Calculated properties

hybrid DFT (HSE06) predicts that Rh incorporated on the Nb sublattice (12-fold site) in tetragonal Nb$_{5}$Se$_{4}$ (I4/m) (1/15 substitution) has a substitution energy E$_{sub}$ of 0.37 eV.